Computed values

β-Li3PO4 (Pmn21) | PBEsol | static k value: 5.5
TiMo (P21/m), (001) facet, 20.2 Å thin film | PBE | average DOS within approximately ±0.2 eV of the Fermi level: 1.264 states/eV per atom
CdMg4SeTe4 (R-3m), Sb substituting for Mg (next to 6 Te), 6.25% Sb | optB86b-vdW | average DOS within approximately ±0.4 eV of the Fermi level: 0.096 states/eV per atom
CSi3 (P3m1), (11-20) facet, 10.1 Å thin film | r2SCAN | average DOS within approximately ±0.2 eV of the Fermi level: 0.106 states/eV per atom
SnSSe (P2/m), ultrathin sheet, layer count 3 | optB88-vdW | E_vac − E_VBM: 6.31 eV
scandium aluminate (R3c) | LDA | calculated largest energy gap near the Fermi level: 4.566 eV | calculated energy gap between occupied and unoccupied states: 4.566 eV
MnCoB2 (Pmn21) | SevenNet-0 (machine-learned potential) | Hill shear modulus: 75.93 GPa | VRH Young's modulus: 206.8 GPa
Pb4SnS4Te (Cm) | PBEsol | lattice constant a: 7.323 Å | lattice parameter b: 4.228 Å | c-axis lattice parameter: 17.41 Å
HfSnO4 (Pnc2), (010) surface, 9.8 Å film | vdW-DF-C09 | calculated band-gap energy: 2.33 eV
In2GaAl2As5 (Cm), (010) surface, 6.3 Å film | PET-MAD-S 1.6 (machine-learned potential) | γ_surf: 0.73 J/m²
α-titanium, substitutional Hf atom, 1 out of 36 | r2SCAN | average DOS within approximately ±0.4 eV of the Fermi level: 1.152 states/eV per atom
Ti3WCN (Imm2), W-site Mo, with 12.5% molybdenum | r2SCAN | average DOS within approximately ±0.4 eV of the Fermi level: 0.465 states/eV per atom
Ge2N2O (Cmc21), (010) facet, 11.7 Å thin film | PBE | γ_surf: 1.44 J/m²
platinum, (110) facet, 7.0 Å thin film | PBE | average nearest-neighbour interatomic distance: 2.672 Å | vertical distance between the film's topmost and bottommost nuclei: 5.318 Å | closest atom–atom distance: 2.659 Å
Pt2AgCu3 (Amm2) | rev-vdW-DF2 (remark: doubtful: it includes the strain energy of another functional's geometry) | formation energy: -0.04 eV/atom
bcc tantalum, (001) facet, 8.2 Å thin film | rVV10 | calculated band-gap energy: 0.00 eV [lab value: bulk Ta (Im-3m): band gap = 0 eV (a metal, no gap)]
NbW2S6 (Cm) | MACE-MPA-0 (machine-learned potential) (remark: doubtful: it includes the strain energy of another functional's geometry) | formation energy: -0.88 eV/atom
GeSi4C (P3m1), neutral antisite Si on the Ge sublattice, 24-atom supercell, referenced to the pure elements | r2SCAN | E_form: -0.15 eV
niobium monoxide (Pm-3m), O-site B, 1 out of 12 | PBE (remark: doubtful: it includes the strain energy of another functional's geometry) | energy of substitution: 5.36 eV
yttrium orthoaluminate (R-3c), (11-20) facet, 10.6 Å thin film | HSEsol | calculated smallest direct gap: 5.520 eV
Ti2Sn3S10 (C2/m) | MACE-MPA-0+D3(BJ) (machine-learned potential) | Hill shear modulus: 26.67 GPa | VRH Young's modulus: 67.43 GPa
indium arsenide, neutral In vacancy, 32-atom supercell, As-rich conditions | PBEsol | E_form: 2.95 eV
β-Si3N4 (P63/m), (0001) surface, 4.4 Å film | HSE06@PBE | E_vac − E_VBM: 6.76 eV
cesium strontium bromide (Pnma), (100) facet, 12.6 Å thin film | PBEsol | E_vac − E_VBM: 6.65 eV